Computed values

Task: estimate the HSE06-D3(BJ)//r2SCAN+rVV10 with a ωB97M-V cluster correction result for the etch step (*Ge)(*GeH)2GeF + H2O(g) → (*GeH)2GeF(OH) + *GeH (H2O breaking the Ge-Ge back bond) on H/Ge(110) at a coverage of one H on every top-layer Ge atom (1.36 nm² surface cell) (remark: r2SCAN+rVV10 missed its lab check on barriers).
Answer: reaction barrier measured from the adsorbed initial state 1.59 eV, E(TS) − E(separated reactants) 1.32 eV and E_a (reverse) 1.01 eV

Task: estimate the RPBE//r2SCAN+rVV10 result for the ligand transfer Cl* + Sn(acac)2 → acac* + SnCl(acac), which hands acac to a top Zn atom (originally bonded to 4 Cl) on δ-ZnCl2(100) surface (1.82 nm² surface cell) (remark: r2SCAN+rVV10 missed its lab check on barriers; a lower path may exist; no saddle was found).
Answer: reaction barrier with respect to the adsorbed reactant 1.37 eV

Q: What does r2SCAN+rVV10 give for the reaction O-VO(OiPr)2* + H → O-VO(OiPr)* + iPrOH (ligand's removal by a hydrogen atom; following O-H* + VO(OiPr)3 → O-VO(OiPr)2* + iPrOH; the grafted V is bonded to one O of the surface) on OH-terminated α-cristobalite SiO2(101), 4.9 single SiOH/nm² (1.63 nm² surface cell) (remark: not checked against measurements)?
A: The activation energy with respect to the adsorbed reactant is 0.15 eV, the apparent activation energy (TS relative to the separated reactants) is 0.10 eV, the reverse barrier from the adsorbed products is 2.19 eV and the overall kinetic barrier for reaction and desorption (largest cumulative climb between any state and a later one) is 1.20 eV.

Task: estimate the HSE06-D3(BJ)//r2SCAN+rVV10 with a CCSD(T) cluster correction result for the etch step (*Si)3Si(OH) + HBr(g) → (*Si)3SiBr + H2O(g) (HBr replacing OH) on silicon (111) with a full monolayer of OH, one on each top-layer atom (1.15 nm² surface cell) (remark: r2SCAN+rVV10 missed its lab check on barriers; a higher saddle may lie on the way; the saddle covers only a later part of the step).
Answer: reaction barrier measured from the adsorbed initial state 0.59 eV

Task: estimate the rev-vdW-DF2//r2SCAN+rVV10 result for the etch step (*F)(*PH)GaF2 → the surface without it + GaF3(g) (GaF3 leaving; once the site has reacted with 3 HF) on GaP (110) surface, no adsorbates (1.25 nm² surface cell) (remark: not checked against measurements; it's only for a move to another site; the saddle may be that of another motion).
Answer: activation energy 0.55 eV, reverse barrier from the adsorbed products 0.50 eV and overall barrier height with desorption, max(E_j − E_i) for state j after state i 1.87 eV

Task: estimate the rev-vdW-DF2 on r2SCAN+rVV10 geometries result for the reaction Ti-O + NH3 → Ti-NH2 + H-O of one molecule with one Ti-O bond in amorphous phase of TiSi2O6 (attack on Ti bonded to 5 O, cleaving one typical 1.79 Å bond to O that bridges 2 Ti at 120°) (remark: barely checked against measurements; a learned potential made the glass; other bonds change too; probably about 0.2 eV too low, to judge by coupled cluster on molecules; the search is unsure in glasses with a metal; the attacked bond doesn't fully break; a higher saddle may lie on the way).
Answer: ΔE‡ relative to the molecule's lowest minimum beside the bond 1.70 eV

Q: What does ωB97M-V//r2SCAN+rVV10 give for the reaction O-H* + Ti(NMe2)4 → O-Ti(NMe2)3* + HNMe2 (first ligand exchange) on hydroxylated monoclinic ZrO2 (-111) with terminal OH, bridging OH and H2O densities of 2.3, 2.3 and 2.3 nm⁻² respectively (1.33 nm² surface cell) (remark: r2SCAN+rVV10 missed its lab check on barriers; a barrierless path may exist; a lower path may exist)?
A: The activation energy with respect to the adsorbed reactant is 0.24 eV, the apparent activation energy (TS relative to the separated reactants) is -0.76 eV, the reverse barrier from the adsorbed products is 0.70 eV and the overall kinetic barrier for reaction and desorption (largest cumulative climb between any state and a later one) is 0.24 eV.

Q: What does RPBE//r2SCAN+rVV10 give for the reaction O-H* + O-La(OH)2* → (O)2La(OH)* + H2O (condensation; following O-H* + LaCp3 → O-La(C5H5)2* + CpH and then O-La(C5H5)2* + H2O → O-La(C5H5)(OH)* + CpH and then O-La(C5H5)(OH)* + H2O → O-La(OH)2* + CpH; the grafted La is bonded to one O and two OH of the surface) on hydroxylated hexagonal La2O3(0001) at a coverage of 10.0 OH per nm² (1.20 nm² surface cell) (remark: not checked against measurements)?
A: The activation energy is 0.48 eV, the reverse barrier from the adsorbed products is -0.04 eV and the overall kinetic barrier for reaction and desorption (largest cumulative climb between any state and a later one) is 0.96 eV.